Computed values

Sr₂SbCl in R3̄m by r²SCAN -> formation energy per atom -1.8 eV/atom
MgLaGa₂ in P4/mmm by SCAN -> formation energy per atom -0.4 eV/atom
CdNbPd₂ in P4/mmm by SevenNet-0 (machine-learned potential) -> formation energy per atom -0.3 eV/atom
ordered Sc₂Te₂.₅Se₀.₅ in C2 by r²SCAN -> formation energy per atom -1.5 eV/atom
Mg₂NH in R3̄m by HSE -> formation energy per atom -0.5 eV/atom
HgAt₂ in P4₂/nmc by r2SCAN+D3(BJ) -> formation energy per atom -0.5 eV/atom
Sc₃TiCu₄ in P4/mmm by MACE-MPA-0 (machine-learned potential) -> formation energy per atom -0.2 eV/atom
SrNiAuGa in R3m by MACE-MPA-0 (machine-learned potential) -> formation energy per atom -0.5 eV/atom